Formula  Symmetry  Theory  Result
CsSn2Br5  I4/mcm, No. 140  r2SCAN+rVV10  band centre from the valence band top (filled shells, Br 4p) -1.78 eV
SrMg3Cu  P21/m  r2SCAN  states at the Fermi level 0.51 per eV per atom
Ce2Rh2Ga  P-1, No. 2  r2SCAN  volume 20.4 Å³ per atom
ZnGa4Al4  I4/mmm, No. 139  r2SCAN  mean Bader charge (Zn) -0.29 e; mean Bader charge (Ga) -0.43 e; mean Bader charge (Al) 0.50 e
Na2Ba5Br12  C2/m, No. 12  r2SCAN+rVV10  nearest neighbours (Na–Br) 2.85 Å; nearest neighbours (Ba–Br) 3.08 Å
Ca3Ir2C  C2/c  r2SCAN  plasma frequency 3.49 eV; rms Fermi velocity 4.31 ×10⁵ m/s; resistivity times mean free path 19.0 ×10⁻¹⁶ Ω m²; lowest plasma frequency 1.73 eV; highest plasma frequency 5.48 eV; resistivity times mean free path along best axis 8.18 ×10⁻¹⁶ Ω m²
CuPdIrS4  Imma, No. 74  r2SCAN  plasma frequency 0.83 eV; rms Fermi velocity 2.03 ×10⁵ m/s; resistivity times mean free path 160 ×10⁻¹⁶ Ω m²; lowest plasma frequency 0.81 eV; highest plasma frequency 0.86 eV; resistivity times mean free path along best axis 136 ×10⁻¹⁶ Ω m²
CsK2Sc(PO4)2  P-3m1, No. 164  r2SCAN  hole mass (in the ab plane) 4.9 m_e; hole mass (along c) 2.8 m_e